First-principles data

Compound, Space group, Case, Functional, Remark, Result
W, #229, "ordered alloy with Pt substituting for 1 of 16 W atoms, neutral W15Pt supercell, space group Pm-3m, uniaxial tension along [100], transverse stresses relaxed", r2SCAN, -, strain energy (at 15% tensile strain) 232.1 meV/atom; strain energy (at 16.2% tensile strain) 258.0 meV/atom; strain energy (at 17.5% tensile strain) 282.8 meV/atom
CdTe, F-43m, "in compression along [110], other stresses relaxed", r2SCAN, past the first instability in r2SCAN, strain energy (at 12% compressive strain) 76.5 meV/atom; strain energy (at 14% compressive strain) 108.4 meV/atom; strain energy (at 16% compressive strain) 147.7 meV/atom; strain energy (at 18% compressive strain) 195.8 meV/atom; strain energy (at 20% compressive strain) 253.4 meV/atom; strain energy (at 22% compressive strain) 320.6 meV/atom
LiF, #225, "stretched along [100], otherwise unconstrained", r2SCAN, past the first instability in r2SCAN, strain energy (at 10% tensile strain) 19.3 meV/atom; strain energy (at 12.5% tensile strain) 27.7 meV/atom; strain energy (at 15% tensile strain) 36.5 meV/atom; strain energy (at 17.5% tensile strain) 45.4 meV/atom; strain energy (at 20% tensile strain) 54.3 meV/atom; strain energy (at 22.5% tensile strain) 63.1 meV/atom
Cu6Sn5, #15, "η′-phase structure, axes b < c < a, β = 98°, in shear on (110) along [1-10], other stresses relaxed", r2SCAN, -, strain energy (at 19.2% shear strain) 73.7 meV/atom; strain energy (at 21% shear strain) 83.5 meV/atom
RuO2, #136, "rutile-type lattice, shear plane (010), shear direction [001], with relaxation of all other stresses", r2SCAN, "run without spin, though a magnetic state lies lower at the highest stress", strain energy (at 1.4% shear strain) 0.8 meV/atom; strain energy (at 3.5% shear strain) 4.9 meV/atom; strain energy (at 7% shear strain) 19.5 meV/atom; strain energy (at 10.5% shear strain) 43.8 meV/atom; strain energy (at 14% shear strain) 77.4 meV/atom; strain energy (at 17.5% shear strain) 120.1 meV/atom
GaN, #216, "under (111)[11-2] shear, all other stress components relaxed", r2SCAN, -, strain energy (at 42% shear strain) 318.9 meV/atom; strain energy (at 45.5% shear strain) 361.9 meV/atom; strain energy (at 49% shear strain) 404.4 meV/atom; strain energy (at 52.5% shear strain) 444.2 meV/atom
Si2N2O, Cmc21, "sinoite structure, axes c < b < a, in tension along [001], other stresses relaxed", r2SCAN, -, strain energy (at 1% tensile strain) 1.2 meV/atom; strain energy (at 2.5% tensile strain) 7.6 meV/atom; strain energy (at 5% tensile strain) 30.2 meV/atom; strain energy (at 7.5% tensile strain) 67.3 meV/atom; strain energy (at 10% tensile strain) 117.8 meV/atom; strain energy (at 12.5% tensile strain) 180.4 meV/atom
Ru, Fm-3m, "in biaxial tension in (100), equal strains in the plane, free along its normal", r2SCAN, "run without spin, though a magnetic state lies lower at the highest stress; past the first instability in r2SCAN", strain energy (at 13% biaxial strain) 518.8 meV/atom; strain energy (at 14% biaxial strain) 522.4 meV/atom